ordered Cs$_{0.5}$Rb$_{0.5}$BrCl$_{2}$ (space group R-3m) by r2SCAN+rVV10 → heat of formation -1.37 eV per atom
PtRh$_{2}$Sc$_{3}$ (space group P4/mmm) by r2SCAN+SOC → heat of formation -1.16 eV per atom
PtTbAs (space group F-43m) by DFT (PBEsol) → heat of formation -1.08 eV per atom
Ag$_{2}$MgSiTeSe$_{3}$ (space group Cc) by vdW-DF-C09 (remark: doubtful: it includes the strain energy of another functional's geometry) → heat of formation -0.23 eV per atom
TlIBr6 (space group R-3m) by DFT (PBEsol) → heat of formation -0.30 eV per atom
lithium azide (space group R-3m) by MACE-MPA-0 (machine-learned potential) → heat of formation -0.23 eV per atom; vs expt.: LiN3 (C2/m): formation enthalpy = 10.8 kJ/mol (298 K)
Ga$_{2}$AuCuLa (space group I-4m2) by PBEsol+D3(BJ) → heat of formation -0.55 eV per atom
InPtRuMg (space group P4/mmm) by DFT (PBEsol) → heat of formation -0.25 eV per atom
CCl$_{2}$OS (space group P2$_{1}$/c) by rMS-RPBEl (remark: doubtful: it includes the strain energy of another functional's geometry) → heat of formation -0.29 eV per atom
Ti7Ge4 (space group R-3m) by DFT (PBEsol) → heat of formation -0.60 eV per atom
Al$_{4}$NPAs$_{2}$ (space group P3m1) by PET-OMAD-S (machine-learned potential) → heat of formation -0.45 eV per atom
Pt$_{2}$TiLi (space group P4/mmm) by DFT (PBEsol) → heat of formation -0.81 eV per atom